Relaxed structures from a DFT study of these cases:
- Si on Ga's site with added H near the interface of Al2O3 on Al0.25Ga0.75N(0001)
- Si on Ga's site near the interface of Al2O3 on Al0.25Ga0.75N(0001)

They can include metastable forms and reference structures, such as a clean host or a free molecule. Learned potentials proposed many of the starting structures, and made any amorphous part.

A periodic cell (Al71Ga55H5N75O79Si, charge +2), relaxed in r2SCAN:
286
Lattice="11.4785 0 0 -0.4415 11.47 0 -0.3357 -0.4538 23.5157" pbc="T T T"
N 3.487 0.889 0.025
N 5.574 3.18 0.053
N 2.524 4.003 0.123
N 10.942 4.799 0.11
N 7.836 5.498 0.075
N 0.798 10.096 0.086
N 0.348 1.686 0.209
N 8.716 2.403 0.154
N 4.707 6.292 0.21
N 6.916 8.592 0.192
N 6.53 0.165 0.32
N 1.727 7.083 0.291
N 10.038 7.845 0.342
N 3.942 9.331 0.264
N 9.109 10.926 0.34
Al 5.172 1.463 0.72
Ga 2.179 2.185 0.711
Ga 10.464 3.016 0.738
Ga 7.341 3.723 0.679
Ga 2.568 10.628 0.748
Ga 4.318 4.465 0.76
Ga 1.211 5.251 0.796
Ga 9.562 5.996 0.799
Ga 6.534 6.763 0.777
Al 3.483 7.572 0.841
Ga 0.35 8.351 0.845
Ga 10.944 11.346 0.798
Al 8.274 0.726 0.874
Ga 8.657 9.094 0.89
Al 5.664 9.838 0.853
N 5.165 1.393 2.674
N 2.144 2.17 2.7
N 10.504 2.978 2.706
N 7.392 3.729 2.695
N 4.307 4.489 2.731
N 6.516 6.798 2.748
N 3.389 7.556 2.738
N 5.66 9.891 2.749
N 8.231 0.686 2.762
N 1.227 5.307 2.764
N 9.604 6.014 2.765
N 0.39 8.319 2.825
N 8.715 9.091 2.817
N 2.549 10.668 2.751
N 10.934 11.378 2.779
Al 6.492 0.186 3.331
Al 3.443 0.947 3.326
Ga 0.359 1.723 3.333
Ga 8.725 2.479 3.346
Ga 5.633 3.196 3.309
Ga 2.542 3.978 3.332
Ga 4.747 6.277 3.345
Ga 3.881 9.349 3.33
Ga 0.801 10.129 3.298
Ga 10.939 4.753 3.373
Ga 7.825 5.5 3.353
Al 1.682 7.038 3.372
Ga 10.049 7.803 3.352
Ga 6.946 8.575 3.401
Ga 9.132 10.887 3.375
N 6.507 0.174 5.239
N 3.408 0.902 5.249
N 0.301 1.75 5.305
N 8.778 2.471 5.317
N 5.644 3.216 5.278
N 2.538 3.965 5.293
N 7.811 5.543 5.327
N 4.788 6.309 5.311
N 1.662 7.02 5.284
N 10.019 7.828 5.311
N 3.872 9.363 5.289
N 10.913 4.724 5.356
N 7.003 8.552 5.372
N 0.828 10.092 5.445
N 9.128 10.821 5.351
Ga 11.242 0.035 5.94
Ga 8.248 0.689 5.923
Ga 5.183 1.442 5.901
Ga 2.099 2.189 5.948
Al 10.485 2.985 5.948
Ga 7.41 3.731 5.913
Ga 4.315 4.5 5.885
Ga 1.224 5.229 5.949
Ga 9.589 6.032 5.915
Al 6.52 6.797 5.906
Ga 3.433 7.568 5.916
Ga 0.303 8.209 5.932
Al 8.74 9.057 5.933
Ga 5.658 9.859 5.912
Al 2.68 10.644 5.899
H 0.83 10.302 6.452
N 4.266 4.488 7.827
N 6.521 6.8 7.795
N 2.543 10.58 7.805
N -0.058 -0.054 7.895
N 8.295 0.677 7.884
N 5.161 1.435 7.851
N 2.055 2.219 7.919
N 10.492 2.926 7.86
N 7.456 3.709 7.87
N 1.246 5.218 7.924
N 9.649 6.159 7.909
N 3.4 7.621 7.866
N 0.2 8.264 7.929
N 8.864 8.976 7.876
N 5.6 9.859 7.861
Ga 5.63 3.234 8.443
Ga 4.74 6.288 8.418
Ga 6.5 0.183 8.514
Ga 3.392 0.916 8.518
Al 8.749 2.44 8.471
Al 2.575 3.959 8.484
Ga 10.913 4.735 8.519
Ga 7.827 5.533 8.479
Ga 1.666 7.028 8.521
Si 10.052 7.786 8.511
Ga 6.956 8.586 8.454
Al 3.857 9.364 8.476
Ga 9.206 10.873 8.517
Al 0.331 1.7 8.551
Ga 0.787 10.087 8.601
N 8.777 2.457 10.348
N 4.76 6.274 10.33
N 10.058 7.762 10.286
N 5.603 3.266 10.371
N 2.653 3.971 10.387
N 7.808 5.533 10.412
N 6.935 8.691 10.371
N 3.851 9.41 10.363
N 9.218 10.878 10.441
N 6.459 0.201 10.465
N 3.363 0.88 10.478
N 0.3 1.677 10.49
N 10.873 4.701 10.475
N 1.687 7.024 10.473
N 0.842 10.038 10.517
Ga 7.402 3.704 10.923
Ga 1.242 5.189 10.9
Ga 5.121 1.511 11.039
Al 4.383 4.555 10.994
Ga 6.492 6.853 10.974
Ga 3.495 7.595 10.984
Ga 8.733 9.109 10.983
Al 5.59 9.907 11.001
Ga 8.274 0.681 11.077
Ga 2.084 2.223 11.083
Al 10.454 2.925 11.056
Ga 0.34 8.245 11.138
Al 2.559 10.594 11.128
Ga -0.069 -0.175 11.214
Ga 9.533 5.993 11.164
H 8.328 0.647 12.606
O 7.339 3.354 12.746
O 4.755 4.767 12.743
O 1.177 4.987 12.717
O 6.605 7.345 12.723
O 5.33 9.91 12.732
O 4.727 2.026 12.844
O 3.878 7.477 12.776
O 9.104 8.915 12.771
O 10.406 2.975 12.869
O 2.587 10.769 12.909
O 1.866 2.42 12.988
O 9.024 6.108 12.978
O 0.222 7.852 13.003
O -0.244 10.72 12.988
Al 5.692 3.384 13.633
Al 8.165 7.64 13.559
Al 0.507 3.572 13.682
Al 5.325 8.297 13.708
Al 8.758 2.846 13.759
Al 3.999 6.03 13.806
Al 0.847 6.369 13.783
Al 4.163 10.744 13.849
Al 3.313 2.168 13.996
Al 10.579 9.176 13.959
Al 1.144 11.145 14.196
O 8.695 1.273 14.616
O -0.353 5.331 14.58
O 2.414 6.174 14.648
O 6.978 8.566 14.744
O 5.557 0.408 14.819
O 4.148 3.546 14.835
Al 9.348 5.697 14.794
O 5.112 6.778 14.915
O 4.249 9.308 14.871
O 3.111 0.672 14.984
O 9.622 7.598 14.962
O 0.447 0.786 15.072
O 6.7 2.915 15.081
O 9.038 3.95 15.052
O 0.74 9.618 15.102
O 9.466 10.188 15.092
Al 10.169 0.441 15.265
Al 7.056 1.088 15.445
O 0.873 3.348 15.406
O 7.536 5.857 15.492
Al 8.001 9.55 15.848
Al 6.521 7.233 16.01
Al 7.506 4.145 16.177
Al -0.105 4.744 16.333
Al 4.527 0.759 16.363
Al 2.362 6.362 16.421
O 7.278 11.018 16.423
Al 0.557 1.929 16.561
Al 4.349 3.873 16.582
Al 4.039 9.037 16.565
O 2.525 8.109 16.732
O 10.31 1.289 16.782
O 9.752 5.691 16.802
O 0.734 6.17 16.847
Al 0.993 9.106 16.769
Al 9.66 7.472 16.907
O 6.158 1.351 17.043
O 7.997 8.162 16.967
O 3.816 2.273 17.119
O 5.932 4.441 17.213
O 5.321 7.951 17.223
O 3.262 5.119 17.29
O 10.803 8.792 17.291
O 3.959 10.668 17.304
O -0.2 3.419 17.555
O 8.489 3.711 17.665
Al 7.163 0.301 17.947
O 1.522 1.331 17.997
Al 9.609 2.391 17.957
O 1.566 9.808 18.359
Al 9.078 5.253 18.557
O 8.487 1.117 18.665
Al 3.253 2.234 18.796
O 9.728 7.111 18.853
Al 5.068 7.585 18.944
Al 5.887 4.551 19.037
Al 10.279 9.223 18.965
Al 1.522 -0.082 19.101
O 5.901 10.713 19.1
O 2.104 3.596 19.219
Al 2.92 5.227 19.244
O 8.683 10.021 19.223
Al 4.087 10.575 19.221
O -0.632 10.933 19.179
Al 0.278 3.366 19.34
O 4.645 5.922 19.307
O 3.741 8.734 19.272
O 1.677 6.567 19.352
O 3.396 0.53 19.48
O 10.558 2.068 19.485
O 4.786 3.193 19.518
O 10.637 4.843 19.514
Al 1.941 8.37 19.526
Al 9.848 0.399 19.572
O 7.521 5.129 19.572
Al -0.186 6.581 19.698
Al 7.105 9.608 19.731
O 6.493 8.014 19.814
O 0.11 8.439 19.956
O 1.577 -0.344 21.028
O 6.699 1.982 21.227
O 0.539 3.521 21.226
O 3.031 5.048 21.179
O 3.981 10.532 21.203
O 9.294 0.53 21.302
O 3.404 2.207 21.44
Al 5.216 2.852 21.392
O 5.784 4.674 21.429
O 2.037 8.584 21.355
Al 3.18 0.381 21.54
O 8.919 3.767 21.475
Al 7.579 5.046 21.5
O 10.818 6.296 21.467
O 7.229 9.676 21.507
O 8.015 6.841 21.614
O 4.816 7.558 21.609
O 10.021 9.199 21.647
Al 0.465 9.519 21.624
Al 2.232 3.558 21.746
Al 10.581 4.467 21.692
Al 8.322 2.037 21.763
Al 4.461 5.811 21.849
Al 6.618 7.99 21.75
Al 3.663 8.921 21.901
Al 9.624 7.46 22.02
Al 8.741 10.397 22.027
H 0.004 1.206 22.702
H 6.222 -0.305 22.808
H 1.352 6.653 22.785

A periodic cell (Al71Ga55H5N75O79Si, charge +4), relaxed in r2SCAN:
286
Lattice="11.4785 0 0 -0.4415 11.47 0 -0.3357 -0.4538 23.5157" pbc="T T T"
N 3.497 0.889 0.014
N 2.535 3.996 0.119
N 10.937 4.788 0.092
N 7.833 5.49 0.11
N 0.791 10.092 0.079
N 0.354 1.669 0.228
N 8.711 2.399 0.171
N 4.704 6.282 0.222
N 6.91 8.573 0.19
N 3.944 9.323 0.246
N 6.525 0.141 0.327
N 1.732 7.067 0.264
N 10.031 7.833 0.315
N 5.605 3.162 0.44
N 9.11 10.918 0.356
Ga 2.191 2.175 0.708
Ga 10.473 3.011 0.726
Ga 7.405 3.73 0.748
Ga 2.567 10.614 0.732
Al 5.157 1.378 0.79
Ga 4.282 4.495 0.806
Ga 1.204 5.247 0.785
Ga 9.576 5.998 0.798
Ga 6.529 6.758 0.793
Al 3.473 7.577 0.84
Ga 0.348 8.331 0.814
Ga 10.949 11.324 0.825
Al 8.262 0.714 0.873
Ga 8.653 9.067 0.875
Al 5.658 9.813 0.86
N 5.156 1.369 2.728
N 2.164 2.169 2.69
N 10.495 2.984 2.691
N 3.386 7.553 2.737
N 2.563 10.662 2.707
N 8.207 0.69 2.755
N 7.399 3.726 2.76
N 4.305 4.487 2.778
N 1.226 5.289 2.755
N 9.603 6.009 2.765
N 6.511 6.787 2.762
N 0.386 8.273 2.765
N 8.703 9.055 2.796
N 5.659 9.878 2.756
N 10.933 11.362 2.845
Ga 0.376 1.768 3.277
Ga 5.626 3.176 3.338
Ga 3.872 9.352 3.348
Ga 0.861 10.042 3.319
Ga 9.064 10.852 3.305
Al 6.488 0.162 3.359
Al 3.422 0.917 3.353
Ga 8.744 2.459 3.367
Ga 2.527 3.972 3.351
Ga 10.937 4.754 3.384
Ga 7.836 5.515 3.379
Ga 4.739 6.292 3.365
Al 1.675 7.026 3.371
Ga 10.065 7.797 3.355
Ga 6.939 8.565 3.414
Ga 11.35 -0.099 5.274
N 6.515 0.168 5.258
N 3.39 0.884 5.27
N 0.31 1.743 5.274
N 8.786 2.462 5.328
N 5.645 3.206 5.301
N 2.535 3.966 5.305
N 7.82 5.54 5.343
N 4.785 6.308 5.323
N 1.646 7.037 5.283
N 10.033 7.833 5.31
N 3.833 9.381 5.305
N 0.828 10.092 5.315
N 9.116 10.804 5.307
N 10.915 4.707 5.36
N 6.995 8.554 5.377
Ga 8.272 0.675 5.929
Ga 5.168 1.416 5.913
Ga 7.417 3.724 5.927
Ga 4.314 4.498 5.898
Ga 9.613 6.04 5.923
Al 6.521 6.799 5.915
Ga 3.416 7.577 5.917
Ga 0.32 8.307 5.936
Al 8.743 9.049 5.929
Ga 5.628 9.854 5.919
Al 2.546 10.62 5.934
Ga 2.099 2.181 5.96
Al 10.5 2.959 5.963
Ga 1.22 5.249 5.955
H 0.206 -0.008 7.169
N 4.276 4.489 7.833
N 6.53 6.799 7.799
N 2.548 10.578 7.834
N 8.311 0.674 7.888
N 5.166 1.433 7.862
N 2.057 2.221 7.93
N 10.508 2.925 7.876
N 7.471 3.706 7.88
N 1.253 5.219 7.925
N 9.659 6.167 7.911
N 3.406 7.621 7.867
N 0.211 8.273 7.934
N 8.875 8.986 7.874
N 5.611 9.858 7.868
N -0.015 -0.044 8.155
Ga 5.638 3.233 8.447
Ga 4.745 6.294 8.42
Ga 6.508 0.18 8.511
Ga 3.393 0.911 8.532
Al 8.765 2.439 8.479
Al 2.583 3.964 8.49
Ga 10.921 4.747 8.526
Ga 7.84 5.538 8.482
Ga 1.672 7.027 8.523
Si 10.068 7.795 8.515
Ga 6.965 8.584 8.457
Al 3.866 9.364 8.481
Ga 9.19 10.861 8.534
Al 0.354 1.762 8.64
Ga 0.851 10.037 8.634
N 4.77 6.28 10.328
N 10.068 7.771 10.288
N 8.789 2.455 10.361
N 5.615 3.268 10.37
N 2.663 3.974 10.391
N 7.82 5.538 10.411
N 6.948 8.692 10.372
N 3.862 9.408 10.365
N 6.471 0.203 10.469
N 3.37 0.881 10.489
N 0.314 1.701 10.546
N 10.88 4.709 10.479
N 1.695 7.024 10.475
N 9.223 10.884 10.462
N 0.859 10.026 10.551
Ga 7.411 3.714 10.918
Ga 1.252 5.193 10.905
Ga 5.128 1.514 11.039
Al 4.393 4.561 10.989
Ga 6.498 6.851 10.974
Ga 3.5 7.595 10.986
Ga 8.743 9.107 10.995
Al 5.597 9.9 11.001
Ga 8.28 0.682 11.065
Ga 2.106 2.232 11.109
Al 10.464 2.943 11.081
Al 2.571 10.589 11.138
Ga -0.05 -0.175 11.23
Ga 9.544 6.005 11.162
Ga 0.353 8.244 11.154
H 8.309 0.637 12.617
O 7.357 3.368 12.738
O 4.776 4.777 12.731
O 1.188 4.99 12.723
O 6.607 7.347 12.721
O 5.336 9.906 12.73
O 4.745 2.028 12.839
O 3.876 7.471 12.779
O 9.105 8.918 12.781
O 10.415 2.994 12.885
O 2.59 10.766 12.912
O 1.881 2.426 13.007
O 9.037 6.119 12.974
O 0.229 7.857 13.012
O -0.249 10.731 13.007
Al 5.707 3.396 13.614
Al 8.162 7.641 13.563
Al 0.525 3.576 13.686
Al 5.323 8.295 13.704
Al 8.769 2.868 13.758
Al 4.004 6.022 13.806
Al 0.864 6.379 13.781
Al 4.165 10.737 13.841
Al 3.335 2.163 13.991
Al 10.583 9.173 13.968
Al 1.151 11.143 14.2
O 8.704 1.266 14.569
O -0.333 5.358 14.597
O 2.42 6.176 14.662
O 6.977 8.573 14.743
O 5.57 0.402 14.801
O 4.16 3.564 14.804
Al 9.372 5.716 14.774
O 5.119 6.775 14.912
O 4.245 9.305 14.868
O 3.124 0.663 14.973
O 9.637 7.609 14.967
O 0.45 0.783 15.087
O 6.73 2.917 15.058
O 9.068 3.962 15.057
O 0.744 9.622 15.113
O 9.467 10.185 15.1
Al 10.172 0.434 15.25
Al 7.062 1.093 15.427
O 0.86 3.352 15.415
O 7.566 5.882 15.453
Al 7.996 9.557 15.847
Al 6.524 7.237 16
Al 7.531 4.167 16.135
Al 4.536 0.745 16.328
Al -0.111 4.74 16.337
Al 2.356 6.362 16.429
O 7.287 11.038 16.416
Al 0.524 1.932 16.545
Al 4.347 3.882 16.541
Al 4.031 9.035 16.557
O 10.274 1.298 16.768
O 9.754 5.702 16.814
O 2.515 8.109 16.753
Al 0.99 9.123 16.78
O 0.742 6.139 16.901
Al 9.658 7.486 16.896
O 6.149 1.361 17.026
O 3.795 2.271 17.036
O 7.995 8.168 16.968
O 5.938 4.502 17.108
O 5.321 7.96 17.217
O 3.264 5.109 17.29
O 10.805 8.793 17.309
O 3.95 10.673 17.299
O -0.216 3.413 17.563
O 8.47 3.728 17.66
Al 7.153 0.31 17.933
O 1.512 1.321 17.986
Al 9.589 2.399 17.959
O 1.569 9.824 18.375
Al 9.078 5.268 18.549
Al 3.107 2.183 18.636
O 8.455 1.142 18.687
Al 5.898 4.629 18.889
O 9.719 7.112 18.871
Al 5.066 7.608 18.936
Al 10.261 9.219 18.979
Al 1.5 -0.09 19.128
O 5.889 10.736 19.1
O 2.099 3.578 19.21
Al 2.926 5.222 19.218
O 8.666 10.038 19.227
Al 4.072 10.588 19.205
O -0.648 10.934 19.205
O 4.817 3.244 19.34
Al 0.262 3.365 19.344
O 4.658 5.936 19.282
O 3.74 8.744 19.281
O 1.683 6.562 19.363
O 3.393 0.575 19.482
O 10.548 2.061 19.487
O 10.618 4.833 19.532
Al 1.941 8.37 19.525
Al 9.822 0.401 19.578
O 7.492 5.136 19.555
Al -0.182 6.581 19.696
Al 7.088 9.629 19.741
O 6.489 8.027 19.817
O 0.109 8.44 19.958
O 1.59 -0.32 21.037
Al 5.187 2.891 21.039
O 0.551 3.516 21.227
O 3.048 5.034 21.151
O 3.986 10.54 21.188
O 9.245 0.535 21.311
O 6.604 1.975 21.361
O 2.035 8.597 21.352
Al 3.214 0.396 21.534
O 3.52 2.254 21.477
O 8.883 3.751 21.467
O 5.757 4.613 21.471
Al 7.553 5.028 21.469
O 10.813 6.29 21.462
O 7.218 9.671 21.522
O 7.991 6.809 21.617
O 4.812 7.536 21.608
O 10.006 9.197 21.637
Al 0.463 9.525 21.619
Al 2.25 3.561 21.74
Al 10.571 4.461 21.667
Al 6.607 7.981 21.742
Al 8.286 2.033 21.785
Al 4.455 5.797 21.858
Al 3.666 8.92 21.881
Al 9.611 7.45 21.996
Al 8.732 10.393 22.037
H 0.011 1.167 22.721
H 6.188 -0.322 22.815
H 1.368 6.633 22.757

A periodic cell (Al71Ga55H5N75O79Si, charge +1, net moment 1 μB), relaxed in r2SCAN:
286
Lattice="11.4785 0 0 -0.4415 11.47 0 -0.3357 -0.4538 23.5157" pbc="T T T"
N 3.49 0.885 -0.001
N 5.571 3.177 0.034
N 8.71 2.402 0.133
N 2.524 4 0.11
N 10.943 4.799 0.095
N 7.834 5.494 0.062
N 0.794 10.092 0.072
N 0.347 1.675 0.213
N 4.706 6.288 0.2
N 6.907 8.586 0.175
N 3.944 9.323 0.247
N 6.522 0.159 0.301
N 1.735 7.072 0.262
N 10.033 7.837 0.312
N 9.11 10.921 0.344
Al 5.167 1.46 0.714
Ga 2.187 2.18 0.693
Ga 10.457 3.018 0.716
Ga 7.337 3.721 0.676
Ga 2.572 10.624 0.734
Ga 4.316 4.462 0.757
Ga 1.212 5.248 0.791
Ga 9.561 5.993 0.793
Ga 6.53 6.757 0.774
Al 3.481 7.569 0.836
Ga 0.351 8.333 0.816
Al 5.658 9.832 0.849
Ga 10.95 11.332 0.818
Al 8.261 0.729 0.851
Ga 8.651 9.072 0.868
N 8.203 0.698 2.733
N 5.157 1.393 2.666
N 2.161 2.173 2.675
N 10.49 2.99 2.677
N 7.387 3.727 2.686
N 4.308 4.488 2.722
N 6.51 6.791 2.739
N 3.386 7.555 2.731
N 5.657 9.888 2.743
N 2.564 10.668 2.702
N 1.228 5.296 2.756
N 9.598 6.011 2.756
N 0.386 8.278 2.764
N 8.701 9.061 2.787
N 10.931 11.367 2.828
Al 6.475 0.185 3.331
Al 3.437 0.932 3.326
Ga 0.373 1.775 3.269
Ga 8.72 2.481 3.342
Ga 5.629 3.192 3.314
Ga 2.547 3.978 3.335
Ga 4.741 6.277 3.347
Ga 10.059 7.798 3.35
Ga 3.872 9.355 3.341
Ga 0.858 10.053 3.318
Ga 9.06 10.863 3.298
Ga 10.935 4.756 3.376
Ga 7.822 5.499 3.355
Al 1.677 7.03 3.369
Ga 6.934 8.564 3.403
N 6.51 0.175 5.236
Ga 11.345 -0.092 5.299
N 3.39 0.887 5.252
N 0.308 1.753 5.266
N 8.783 2.467 5.31
N 5.642 3.21 5.28
N 2.537 3.969 5.295
N 7.814 5.544 5.327
N 4.785 6.312 5.311
N 1.647 7.038 5.283
N 10.031 7.837 5.307
N 3.834 9.384 5.3
N 0.83 10.094 5.312
N 9.107 10.806 5.299
N 10.911 4.71 5.357
N 6.992 8.554 5.371
Ga 8.266 0.684 5.919
Ga 5.167 1.427 5.902
Ga 2.099 2.187 5.947
Ga 7.412 3.728 5.915
Ga 4.315 4.501 5.888
Ga 1.22 5.246 5.948
Ga 9.602 6.041 5.913
Al 6.518 6.798 5.907
Ga 3.421 7.578 5.913
Ga 0.32 8.31 5.932
Al 8.738 9.053 5.922
Ga 5.629 9.865 5.911
Al 2.548 10.627 5.925
Al 10.491 2.961 5.952
H 0.19 -0.003 7.184
N 4.273 4.491 7.832
N 6.527 6.802 7.797
N 2.548 10.581 7.833
N 8.305 0.679 7.883
N 5.16 1.437 7.857
N 2.054 2.225 7.931
N 10.503 2.925 7.871
N 7.466 3.708 7.875
N 1.252 5.22 7.928
N 9.656 6.17 7.912
N 3.404 7.626 7.872
N 0.207 8.275 7.94
N 8.873 8.988 7.872
N 5.606 9.863 7.865
N -0.016 -0.04 8.177
Ga 5.636 3.234 8.444
Ga 4.744 6.294 8.418
Ga 6.503 0.187 8.513
Ga 3.393 0.915 8.53
Al 8.758 2.441 8.478
Al 2.584 3.966 8.488
Ga 10.917 4.746 8.522
Ga 7.835 5.537 8.478
Ga 1.669 7.028 8.522
Si 10.063 7.796 8.514
Ga 6.961 8.589 8.451
Al 3.867 9.369 8.479
Ga 9.183 10.868 8.539
Al 0.351 1.771 8.64
Ga 0.852 10.039 8.637
N 4.769 6.279 10.335
N 10.064 7.771 10.294
N 8.785 2.46 10.36
N 5.611 3.268 10.379
N 2.664 3.975 10.398
N 7.816 5.537 10.417
N 6.945 8.694 10.373
N 3.863 9.413 10.374
N 6.467 0.204 10.471
N 3.368 0.882 10.498
N 10.875 4.706 10.485
N 1.694 7.023 10.484
N 9.221 10.884 10.465
N 0.31 1.708 10.553
N 0.864 10.026 10.563
Ga 7.409 3.71 10.926
Ga 1.246 5.19 10.905
Ga 5.127 1.514 11.045
Al 4.392 4.561 10.995
Ga 6.5 6.858 10.971
Ga 3.5 7.596 10.986
Ga 8.741 9.112 10.992
Al 5.601 9.908 11
Ga 8.278 0.685 11.089
Ga 2.103 2.234 11.111
Al 10.453 2.942 11.085
Ga -0.054 -0.174 11.227
Ga 9.538 6.001 11.168
Ga 0.35 8.242 11.157
Al 2.573 10.595 11.15
H 8.309 0.668 12.62
O 4.757 4.771 12.749
O 1.174 4.984 12.727
O 6.611 7.343 12.727
O 5.349 9.903 12.737
O 7.343 3.366 12.756
O 3.881 7.477 12.784
O 9.108 8.92 12.785
O 4.734 2.032 12.858
O 10.403 2.984 12.896
O 2.605 10.782 12.935
O 1.877 2.427 13.017
O 9.023 6.11 12.992
O 0.222 7.856 13.029
O -0.24 10.728 13.011
Al 5.697 3.394 13.636
Al 8.169 7.642 13.562
Al 0.514 3.569 13.693
Al 5.332 8.287 13.707
Al 8.756 2.851 13.772
Al 3.997 6.028 13.811
Al 0.845 6.367 13.79
Al 4.186 10.731 13.847
Al 3.326 2.174 14.013
Al 10.585 9.185 13.964
Al 1.151 11.159 14.211
O 8.693 1.276 14.631
O -0.354 5.339 14.597
O 2.412 6.174 14.657
O 5.55 0.408 14.825
O 4.154 3.558 14.846
Al 9.346 5.7 14.8
O 6.98 8.562 14.751
O 5.114 6.772 14.92
O 4.259 9.302 14.876
O 3.098 0.696 15.018
O 9.616 7.599 14.977
O 0.443 0.796 15.079
O 6.701 2.916 15.088
O 9.037 3.953 15.068
O 0.748 9.634 15.117
O 9.467 10.19 15.105
Al 10.169 0.443 15.27
Al 7.05 1.089 15.449
O 0.873 3.355 15.42
O 7.535 5.855 15.508
Al 8.001 9.549 15.854
Al 6.52 7.232 16.015
Al 7.504 4.145 16.187
Al -0.109 4.743 16.341
Al 4.515 0.761 16.367
Al 2.358 6.36 16.428
O 7.27 11.016 16.424
Al 0.555 1.93 16.567
Al 4.351 3.876 16.592
Al 4.038 9.034 16.567
O 2.522 8.107 16.736
O 10.308 1.283 16.791
O 9.75 5.693 16.816
Al 0.993 9.111 16.776
O 0.736 6.16 16.871
Al 9.656 7.474 16.91
O 6.152 1.35 17.047
O 7.993 8.165 16.977
O 3.815 2.279 17.131
O 5.934 4.439 17.224
O 5.319 7.948 17.225
O 3.265 5.123 17.295
O 10.805 8.788 17.295
O 3.957 10.666 17.304
O -0.209 3.415 17.558
O 8.486 3.709 17.673
Al 7.159 0.3 17.947
O 1.515 1.334 18.004
Al 9.606 2.39 17.96
O 1.569 9.812 18.361
Al 9.077 5.253 18.561
O 8.482 1.117 18.666
Al 3.261 2.239 18.81
O 9.726 7.119 18.861
Al 5.067 7.584 18.946
Al 5.887 4.552 19.048
Al 10.275 9.217 18.969
Al 1.519 -0.08 19.102
O 5.9 10.712 19.099
O 2.102 3.599 19.213
Al 2.922 5.228 19.242
O 8.679 10.024 19.207
Al 4.085 10.573 19.219
O -0.634 10.928 19.178
Al 0.277 3.362 19.339
O 4.646 5.922 19.306
O 3.741 8.733 19.264
O 1.682 6.569 19.353
O 3.399 0.529 19.474
O 10.554 2.064 19.488
O 4.784 3.196 19.52
O 10.638 4.843 19.507
Al 1.943 8.372 19.523
Al 9.845 0.394 19.566
O 7.522 5.133 19.571
Al -0.18 6.58 19.689
Al 7.107 9.609 19.727
O 6.496 8.015 19.806
O 0.114 8.437 19.95
O 1.576 -0.342 21.02
O 6.698 1.982 21.207
O 0.538 3.52 21.217
O 3.031 5.046 21.171
O 3.983 10.528 21.19
O 9.29 0.525 21.295
O 2.039 8.59 21.347
O 3.398 2.208 21.421
Al 5.216 2.85 21.4
O 5.784 4.673 21.417
Al 3.181 0.379 21.532
O 8.919 3.766 21.461
Al 7.579 5.046 21.502
O 10.82 6.295 21.454
O 7.233 9.674 21.502
O 8.011 6.84 21.599
O 4.814 7.554 21.59
O 10.017 9.2 21.626
Al 0.464 9.52 21.62
Al 8.319 2.037 21.748
Al 2.231 3.558 21.74
Al 10.581 4.468 21.684
Al 6.615 7.987 21.743
Al 4.46 5.809 21.844
Al 3.665 8.917 21.894
Al 9.621 7.457 21.999
Al 8.743 10.395 22.03
H 0 1.172 22.706
H 6.202 -0.316 22.79
H 1.374 6.63 22.756
